Calculated properties

Calculations on the recoil ejection of H from the surface of HCl-treated Si(110) (starting termination of one H per top Si, uptake of 3.2 HCl per nm²) (H atom 0.97 Å below the topmost atom, with 1 H-Si bond to the surface, 4.168 eV recoil along the outward surface normal, 1.25 nm² cell, 0 K, single trajectory) with r2SCAN molecular dynamics yield a change in potential energy ΔU at t = 1.95 fs of 0.56 eV, a change in potential energy ΔU at t = 4.18 fs of 1.85 eV, a change in potential energy ΔU at t = 7.2 fs of 3.03 eV, a change in potential energy ΔU at t = 11.71 fs of 3.52 eV, a change in potential energy ΔU at t = 19.15 fs of 3.71 eV and a change in potential energy ΔU at t = 29.19 fs of 3.80 eV.

Calculations on the recoil ejection of HfF5 from the surface of rearranged form of amorphous HfO2 with F, then modified (O replaced by 2 F: 3.3 per nm²) (Hf at z_top − 2.21 Å (z_top = highest atom), HfF₅ kicked as one unit along the outward normal with its shared ligands, bonded to the surface via 1 Hf-O, 1 Hf-F and 4 F-Hf, A = 1.19 nm², T = 0 K, 15.99 eV recoil, single trajectory) with r2SCAN molecular dynamics (remark: may be off, as the trajectory didn't conserve energy well; a learned potential made the glass) yield a change in potential energy ΔU at t = 15.97 fs of 1.89 eV, a change in potential energy ΔU at t = 32.35 fs of 3.52 eV, a change in potential energy ΔU at t = 53.14 fs of 4.22 eV, a change in potential energy ΔU at t = 72.81 fs of 5.82 eV, a change in potential energy ΔU at t = 93.38 fs of 7.63 eV and a change in potential energy ΔU at t = 117.95 fs of 7.01 eV.